PdAu2Se [Cmcm] by RPBE (remark: on (001)) -> areal double-layer capacitance Cdl from DFT-RPBE 12.9 μF/cm², E_pzc from RPBE 0.25 V
Y4ZnTe3 [Cmcm] by r²SCAN+rVV10 -> mass per unit volume 6.05 g/cm^3, signed distance to the hull of all other phases (positive above) 41 meV/atom, energy of cohesion 4.59 eV/atom, density of states at the Fermi energy 0.50 per eV per atom
monoclinic HgAg2GeSeS3 [Pc] by HSE06 -> calculated Eg^dir 1.35 eV, calculated Eg (with SOC) 1.34 eV
tetragonal ordered AgIn0.5Ga0.5S2 [I-4] by r2SCAN -> formation energy -0.60 eV/atom
monoclinic Dy2Tb3Se6 [C2/m] by r²SCAN+rVV10 -> mass per unit volume 7.63 g/cm^3, signed distance to the hull of all other phases (positive above) 0 meV/atom, density of states at the Fermi energy 0.37 per eV per atom
CaMg3O4 [Cmmm], (201) surface by r2SCAN -> E_surf 0.84 J/m^2
monoclinic NiZrHfP [P2_1/m], (012) slab, NSP calculation by r2SCAN -> work function φ 3.73 eV
Ti8N5 [P-4m2], dilute Ta solute by r2SCAN -> solution energy of Ta 0.40 eV, dissolution energy of tantalum at saturation 0.40 eV, change in supercell volume due to one Ta atom 1.4 Å^3